When ZrNb$_3$Si$_2$ [Fmm2, no. 42] is calculated with MACE-MPA-0 (machine-learned potential), the bulk modulus is 195 GPa. When Hf$_3$VFe$_8$ [R3m, no. 160] is calculated with PET-OMat-S (machine-learned potential), the bulk modulus is 128 GPa. We ran PET-MAD-S 1.6 (machine-learned potential) on LaIrPd [Imma] and found that its bulk modulus is 127 GPa. When CsKLiSb [P2$_1$/m, no. 11] is calculated with DFT (PBEsol), the bulk modulus is 14 GPa.